Computed values

HSE06 predicts that manganese iridium rhodium sulfide (Mn₃IrRhS₈) [Cm] (external pressure of 4 GPa) has a magnetization M of 0.8 Bohr magnetons per atom.
r²SCAN+rVV10 gives Co₂AgCu₃ intermetallic [P4/mmm] a magnetization M of 0.6 Bohr magnetons per atom.
PBEsol gives CeCu₂Sn₂ intermetallic [I4/mmm] a magnetization M of 0.2 Bohr magnetons per atom.
HSE06 gives gadolinium oxide (Gd₂O₃) [P6₃/mmc] a magnetization M of 2.8 Bohr magnetons per atom.
r²SCAN gives MnVCo₃Ni₃ intermetallic [Amm2] (remark: doubtful) a magnetization M of 0.9 Bohr magnetons per atom.
r²SCAN gives CsCl-type CoSi [Pm-3m] (+0.8% uniaxial strain along [001]) a magnetization M of 0.5 Bohr magnetons per atom.
HISS predicts that PuIn2 [Fd-3m] has a magnetization M of 2.0 Bohr magnetons per atom.
r²SCAN gives VMoCu14 [Imm2] a magnetization M of 0.2 Bohr magnetons per atom.
PBEsol gives Sc₂Fe₂CoAl intermetallic [C2/m] (-2% (100) biaxial strain) a magnetization M of 0.5 Bohr magnetons per atom.
HSE06 predicts that VSnO4 [I41md] (spins up-up-down-down) has a magnetization M of 0.0 Bohr magnetons per atom.
LDA predicts that lanthanum nickel tin oxide (La₂NiSnO₆) [P4/mmm] has a magnetization M of 0.1 Bohr magnetons per atom.
PBEsol gives HfFe5 [F-43m] (+2% biaxial strain in the (001) plane, other dimensions held) a magnetization M of 1.8 Bohr magnetons per atom.